Calculated properties

r²SCAN+rVV10 gives Al2 Ge1 Te1 [I$\bar{4}$2d, No. 122] a net magnetization of 0.00 Bohr magnetons per atom.
r2SCAN meta-GGA gives Mn2 N1 Zn1 [Cmcm, No. 63] a ΔH$_f$ of -0.39 eV atom⁻¹.
HSE06 hybrid DFT predicts that beta-lithium orthotantalate has a net magnetization of 0.00 Bohr magnetons per atom.
r2SCAN meta-GGA gives the (110) surface of W2AlSi3 [P4mm] an E$_{surf}$ of 2.35 J m-2.
r²SCAN+rVV10 gives In2 S1 Se2(211) [I4$_1$md, No. 109] an E$_{surf}$ of 0.46 J m-2.
r2SCAN meta-GGA gives Q-phase sodium niobate (remark: no self-trapped carrier was found) an electron self-trapping energy of 0.00 eV.
r2SCAN meta-GGA gives Fe6 Ge6 Zr1(0001) [P6/mmm, No. 191] a workfunction of 5.13 eV.
r2SCAN meta-GGA gives Hf5N4 [I4/m] a modulus of rigidity (G) of 129 GPa and an elastic modulus of 329 GPa.
HSEsol gives Al8 Bi1 Cd8 Sb7 Te8 [P1, No. 1] a ΔH$_f$ of -0.37 eV atom⁻¹.
r2SCAN meta-GGA predicts that O4 Ra1 Sc2 [Pnma, No. 62] (remark: no self-trapped carrier was found) has an electron self-trapping energy of 0.00 eV.
r2SCAN meta-GGA predicts that Ba3 Cu1 Ga2(130) [C2/c, No. 15] has a workfunction of 2.09 eV.
vdW-DF-cx gives Bi2 Sn1 Te4 [R$\bar{3}$m, No. 166] an energy of exfoliation of 23.3 meV/Å^2, a depth of the highest occupied state below the vacuum level in an isolated layer of 5.144 eV, a net sheet magnetisation of a free-standing layer of 0 μB per nm², a calculated ΔE (lowest direct gap − fundamental gap, free-standing 1L) of 0.17 eV and a calculated bulk-to-monolayer band-gap widening of 0.44 eV.
r2SCAN meta-GGA gives Hg2 O7 Ru2 [Fd$\bar{3}$m, No. 227] a B$_0$ of 182 GPa.
r2SCAN meta-GGA predicts that Au4 In2 La1(103) [I4/mmm, No. 139] has a workfunction of 3.84 eV.
r²SCAN+U gives Ca2 Fe1 Nb3 Nd2 O14 [P2/c, No. 13] an average volume per atom of 12.9 Å^3/atom.
r2SCAN meta-GGA predicts that Mn2 O6 Sc1 [P$\bar{3}$1m, No. 162] has a calculated density of 4.55 g/cm3, an energy relative to competing phases of 69 meV per atom, an energy of cohesion of 5.42 eV atom⁻¹ and a density of states at the Fermi level of 0.67 per eV per atom.
r2SCAN meta-GGA gives La2 Mg1 Ni2(110) [P4/mbm, No. 127] (NSP calculation) an E$_{surf}$ of 0.99 J m-2.
r²SCAN+U gives Co1 Ge1 Na2 O4 [Pmn2$_1$, No. 31] a calculated density of 3.77 g/cm3 and an energy relative to competing phases of 28 meV per atom.
RPBE gives Fe1 Ga1 Mn1(210) [Pnma, No. 62] an E$_{ad}$ of H using RPBE of -0.62 eV.
a fit to the RPA's screening (on r²SCAN's bands) predicts that Ge1 Na3 Te3 [C2/c, No. 15] has a range-separation parameter of the model dielectric function of 1.05 Å⁻¹.
r2SCAN meta-GGA gives Nb4 Ru1 [R$\bar{3}$m, No. 166] (elements: metals) a lowest E$_f$ (antisite pair) of 0.08 eV.
r2SCAN meta-GGA predicts that Al8 Cu4 Nd1(310) [I4/mmm, No. 139] has a workfunction of 4.19 eV.
DD-r²SCANH with spin-orbit coupling gives B2 Nb1 O6 Tl1 [Pna2$_1$, No. 33] a difference between the lowest direct and fundamental band gaps (E$_{dir}$ − E$_g$) in DD-r2SCANH of 0.06 eV.
r²SCAN+rVV10 gives Ba1 Ca1 O6 Ti2 [Amm2, No. 38] a ΔH$_f$ of -3.46 eV atom⁻¹.
r²SCAN+U gives Mo8 O32 Sn1 Zr7 [I$\bar{4}$, No. 82] a maximum local moment m$_{max}$ of 1.29 μ_B, a magnetic polarization J of 0.37 T and a ferromagnetic stabilization energy relative to the lowest competing magnetic order of 8 meV per magnetic atom.
r²SCAN+rVV10 predicts that the (10-10) surface of Sc2BiTe [P-6m2] has an E$_{surf}$ of 0.93 J m-2.
r2SCAN meta-GGA predicts that Dy4 O14 Sn1 Ti3 [R$\bar{3}$m, No. 166] (remark: 4f moments left out) has a net magnetization of 0.00 Bohr magnetons per atom.
r²SCAN, with a whole hole gives wurtzite-derived orthorhombic zinc tin nitride [Pna2$_1$, No. 33] (element: N, hole: whole) a position of the first maximum in the first derivative of the full-core-hole N K-edge XAS spectrum of 398.0 eV, a position of the first N K-edge XANES peak (full core hole) of 398.8 eV, a X-ray absorption cross section at the first maximum of the nitrogen K edge in the full-core-hole approximation of 1.351 Mb and a position of the most intense feature in the nitrogen K-edge spectrum calculated with a full 1s hole of 402.0 eV.
r2SCAN meta-GGA gives Ho5 Tl4(21$\bar{3}$1) [P6$_3$/mcm, No. 193] an E$_{surf}$ of 1.11 J m-2.
rev-vdW-DF2 predicts that Li1 O2 Sb1 [C2/c, No. 15] has a net magnetization of 0.00 Bohr magnetons per atom.
a fit to the RPA's screening (on r²SCAN's bands) predicts that ordered Bi$_2$Te$_{2.5}$S$_{0.5}$ [R$\bar{3}$m, No. 166] has a range-separation parameter of the model dielectric function of 1.16 Å⁻¹.
r2SCAN meta-GGA predicts that the (42-1) surface of Ag4In3Sb(SeO4)8 [C2/m] has an E$_{surf}$ of 0.36 J m-2.